DFT results

We ran EAM (force field) on the (010) surface of AgCu5 [Amm2] (5.3 Å film) and found that its surface energy is 1.29 J/m2.
We ran PBEsol on a neutral yttrium-on-gallium antisite defect in Ga4Pd8Y [No. 12] (26-atom simulation cell) and found that its density of states within about 0.4 eV of the Fermi level is 0.391 states/eV per atom.
We ran r2SCAN+rVV10 on the neutral calcium vacancy in NiCaSi3 [No. 107] (25-atom simulation cell) and found that its density of states within about 0.4 eV of the Fermi level is 0.299 states/eV per atom.
When Ga2In2TeS3 [No. 42] is calculated with MACE-MPA-0 (machine-learned potential), the volume is 27.3 Å³/atom.
When the (110) surface of CoPtCuAl5 [P4mm] (4.0 Å film) is calculated with HSE12s, the density of states within about 0.2 eV of the Fermi level is 0.436 states/eV per atom, the spin polarisation near the Fermi level is -1.59 % and the largest spin moment on one atom is 1.923 μB.
When SnNa2I2Cl2 [No. 65] is calculated with HSE06, the theoretical band gap is 2.94 eV.
When a neutral N vacancy (next to 1 Al, 2 B and 1 In) in InAlB2N4 [Pmm2] (32-atom cell, from the pure elements) is calculated with r2SCAN, the formation energy is 1.20 eV.
We ran PBEsol on a (100)-oriented NiCoSi4 surface [No. 59] (7.5 Å slab) and found that its theoretical band gap is 0.00 eV.
We ran r2SCAN on a cadmium-for-silver substitution in BiAgLa2 [No. 123] (substituted fraction x = 1/8) and found that its lattice constant a is 5.373 Å, its lattice constant c is 4.208 Å, its mean distance from the doped site to its 14 nearest neighbours is 3.661 Å and its change in volume per atom is 0.443 %.
We ran r2SCAN on L21 AlNi2Sc and found that its density of states within about 0.2 eV of the Fermi level is 0.555 states/eV per atom and its mean Fermi velocity is 5.127 10⁵ m/s.
When the neutral indium vacancy (site 4 of 5) in GaIn5As3Sb3 [No. 156] (36-atom simulation cell) is calculated with r2SCAN (remark: doubtful), the net spin moment of the cell is 0.375 μB and the largest spin moment on one atom is 0.064 μB.
We ran r2SCAN on a neutral silver-on-aluminum antisite defect (site 2 of 2) in AlAg2 [No. 189] (Al-rich limit, 27-atom supercell) (remark: doubtful) and found that its formation energy is -0.10 eV.
When LaOH [R-3m] is calculated with HISS, the theoretical band gap is 4.62 eV.
When a (001)-oriented Zn5Au6Mg surface [No. 71] (6.6 Å slab) is calculated with r2SCAN, the density of states within about 0.2 eV of the Fermi level is 0.377 states/eV per atom.
We ran LDA on a (001)-oriented α-iron disilicide surface (15.3 Å slab) (remark: doubtful: it includes the strain energy of another functional's geometry) and found that its surface energy is 2.42 J/m2.
When a (100)-oriented Hf6C3N2O surface [No. 12] (6.8 Å slab) is calculated with r2SCAN, the surface energy is 2.07 J/m2.